B20 CoSi, [111] axis strained uniaxially by +3% by WC => strain energy E<sub>s</sub> 8.815 meV/atom, uniaxial stress (tension positive) 8.781 GPa
kesterite Cu2ZnSnSe4 (space group I-4), -0.5% biaxial strain in the (100) plane by GGA-PBEsol => strain energy E<sub>s</sub> 0.249 meV/atom, half-trace of the in-plane stress tensor (compression negative) -0.358 GPa
GaAl<sub>2</sub>P<sub>2</sub>As (space group I-4m2), +4.5% (001) biaxial strain by PBEsol+D3(BJ) => strain energy E<sub>s</sub> 29.43 meV/atom, half-trace of the in-plane stress tensor (compression negative) 4.828 GPa
cubic InN, +2.4% (001) biaxial strain by DFT-LDA => strain energy E<sub>s</sub> 6.894 meV/atom, half-trace of the in-plane stress tensor (compression negative) 3.064 GPa
MoN2 (space group P63/mmc), +1.6% uniaxial strain along [1-100] by GGA-PBEsol => strain energy E<sub>s</sub> 3.173 meV/atom, uniaxial stress (tension positive) 7.241 GPa
BaZrO<sub>3</sub> (space group I4/mcm), +1.5% (001) biaxial strain by r²SCAN (remark: doubtful) => strain energy E<sub>s</sub> 6.921 meV/atom, half-trace of the in-plane stress tensor (compression negative) 4.897 GPa
L10 AuCu (space group P4/mmm), [110] axis strained uniaxially by +1% by EAM (force field) => strain energy E<sub>s</sub> 0.258 meV/atom, uniaxial stress (tension positive) 0.575 GPa
Mg<sub>4</sub>ZnO<sub>5</sub> (space group I4/m), ε<sub>biax</sub> = +1.5% in the (100) plane, all other strains zero by GGA-PBEsol => strain energy E<sub>s</sub> 4.652 meV/atom, half-trace of the in-plane stress tensor (compression negative) 5.474 GPa
Ga4TeSeS2 (space group Cm), +2% biaxial strain in the (100) plane, other dimensions held by PET-OMAD-S+D3(BJ) (machine-learned potential) => strain energy E<sub>s</sub> 6.674 meV/atom, half-trace of the in-plane stress tensor (compression negative) 2.202 GPa
NaCl-type SrO, +0.8% (001) biaxial strain by r²SCAN => strain energy E<sub>s</sub> 1.370 meV/atom, half-trace of the in-plane stress tensor (compression negative) 1.563 GPa
Hg<sub>2</sub>GeSiAs<sub>4</sub> (space group I-4), [001] axis strained uniaxially by -1% by PBEsol+D3 => strain energy E<sub>s</sub> 0.356 meV/atom, uniaxial stress (tension positive) -0.447 GPa
chalcopyrite AgAlS2 (space group I-42d), +2.4% biaxial strain in the (110) plane, other dimensions held by r²SCAN => strain energy E<sub>s</sub> 11.21 meV/atom, half-trace of the in-plane stress tensor (compression negative) 3.420 GPa
GaAl<sub>4</sub>P<sub>2</sub>As<sub>3</sub> (space group I-4m2), [110] axis strained uniaxially by +0.75% by GFN1-xTB (tight binding) => strain energy E<sub>s</sub> 0.218 meV/atom, uniaxial stress (tension positive) 0.438 GPa
BaAu<sub>2</sub>SiTe<sub>3</sub>Se (space group P1), [100] axis strained uniaxially by +1.6% by GGA-PBEsol => strain energy E<sub>s</sub> 0.551 meV/atom, uniaxial stress (tension positive) 0.377 GPa
GaS (space group R-3m), shear strain of +1.5% between the [11-20] and [0001] directions by r2SCAN+D3(BJ) => strain energy E<sub>s</sub> 0.159 meV/atom, tangential stress 0.156 GPa
GaAlN2 (space group R3m), +2% biaxial strain in the (10-10) plane by r²SCAN => strain energy E<sub>s</sub> 11.21 meV/atom, half-trace of the in-plane stress tensor (compression negative) 8.056 GPa